[r²SCAN] MoPt2 (Immm), -1.5% uniaxial strain along [100], other dimensions held: lowest ω_opt(Γ) (< 0 if imaginary) = 111.3 cm⁻¹